Simulation summary

At the HSE06 ΔSCF on r2SCAN+rVV10 geometries level, a surface Ga atom (bonded to 4 O, and to N of the adsorbate; 2.0 Å below the adsorbate-free surface's top heavy atom) beside intact adsorbed Zr(NMe2)4 on bare a-InGaZnO₄ (0.86 nm⁻² coverage) (remark: its lab check passed, but had no case like this; one small patch, and a learned potential made the glass; partly dissociated, with a bond stretched by over 18%; its calibration, in a metal, may not carry over) shows a core-level Ga 2p3/2 binding energy (from the vacuum level of the adsorbate-free surface, calibrated to one measured line) of 1123.19 eV.